Simulation summary

Formula; Space group; Functional; Formation energy [eV/atom]
ThPo; P63/mmc; r²SCAN+rVV10; -0.79
PtS2Cl6; P-1; r²SCAN+D4; -0.44